Computed values

When the Ge2 Hf1 (110) surface [Cmcm] (slab thickness = 14.7 Å) is calculated with rVV10, the theoretical energy gap is 0.00 eV. When bulk Ge2 Hf1 (Cmcm) is measured, the band gap is 0 eV (a metal, no gap).

We ran PET-OMat-S (machine-learned potential) on neutral Va_Sc in Al1 B2 Rh5 Sc2 [P4/mbm] (pure-element reservoirs, 40-atom supercell) and found that its defect formation energy is 3.57 eV.

When Au5Ga2Sn2 [P-1] is calculated with DFT (r2SCAN), the volume per atom is 20.1 A^3/atom.

When In substituting for B in RbBC4N4 [I41/a] (1 in 4) is calculated with r2SCAN+rVV10, the energy of substitution is 1.98 eV.

We ran r2SCAN+rVV10 on Al2 C1 N3 O2 Ti8 [Cm] (remark: doubtful: it includes the strain energy of another functional's geometry) and found that its formation energy referenced to the P-6m2 phases of Ti4AlC2O and Ti4AlN2O is -13.30 meV/atom.

When P_S (site 5 of 7) in Mo2 S7 Se3 W3 [Cm] (sublattice concentration 1/14) is calculated with r2SCAN+D3(BJ), the lattice parameter a is 23.96 angstrom, the b-axis lattice constant is 3.224 angstrom, the c-axis length is 7.210 angstrom, the average distance from the impurity site to the 3 nearest atoms is 2.423 angstrom and the lattice volume change on a per-atom basis is -0.976 %.

We ran DFT (PBEsol) on a film, in (010) orientation, of Ni1 Pd1 Sn1 (approximately 9 Å thick, indexed in the unit cell of the ordered structure) and found that its DOS within ~0.2 eV of EF is 0.601 states/eV per atom.

When Nb1 Si1 Ti1 [Ima2] is calculated with DFT (PBEsol), the formation energy from the elements is -0.71 eV per atom.

We ran DFT (r2SCAN) on Cd_Ge in stannite Cu2ZnGeS4 (sublattice concentration 1/4) (remark: doubtful: the moment doesn't fit the electron count, so bands are partly filled on this k-mesh) and found that its theoretical maximum bandgap in the neighbourhood of the Fermi energy is 0.653 eV and its theoretical E_gap (HOMO-LUMO) is 0.000 eV. When undoped Cu2ZnGeS4 (stannite, I-42m) is measured, the band gap is 2.25 eV (300 K, direct).

We ran DFT (r2SCAN) on Co3 Cu1 Sn6 [P3m1] and found that its volume per atom is 18.8 A^3/atom.

When the anti-K2NiF4-type K4OBr2 (100) surface (slab thickness = 5.1 Å) is calculated with vdW-DF2 (remark: doubtful: it includes the strain energy of another functional's geometry), the specific surface energy is 0.23 J m-2.

We ran MACE-MPA-0 (machine-learned potential) on Al_Hg (site 2 of 2) in Hg2 Se4 Te1 Zn3 [Cm] (sublattice concentration 1/6) and found that its energy of substitution is -1.18 eV.